When Cu2ZnGeS3Te (Cm) is calculated with HSE06, the shortest Cu–X distance (X in the first shell) is 2.320 angstrom and the longest Cu–X distance (X = first-shell neighbor) is 2.572 angstrom. When HgCu2SiSeTe3 (Cm) is calculated with r2SCAN, the shortest Cu–X distance (X in the first shell) is 2.428 angstrom and the longest Cu–X distance (X = first-shell neighbor) is 2.584 angstrom. We ran r2SCAN on Ga2CuAgTe3S (Cm) and found that its shortest Cu–X distance (X in the first shell) is 2.275 angstrom and its longest Cu–X distance (X = first-shell neighbor) is 2.275 angstrom. We ran r2SCAN on RhCuTe4 (P2/m) and found that its shortest Cu–X distance (X in the first shell) is 2.579 angstrom and its longest Cu–X distance (X = first-shell neighbor) is 3.106 angstrom. When Cu2B2S3Se (C2) is calculated with r2SCAN, the shortest Cu–X distance (X in the first shell) is 2.252 angstrom and the longest Cu–X distance (X = first-shell neighbor) is 2.376 angstrom.